Computed values

At the r2SCAN+U level, MgMn2O4 (Imma) shows a bulk over shear modulus of 2.54, a longitudinal sound speed of 7.47 km/s, a transverse sound speed of 3.80 km/s, a mean sound speed of 4.26 km/s, a Debye temperature of 576 K and a minimum lattice thermal conductivity of 1.7 W/(m K).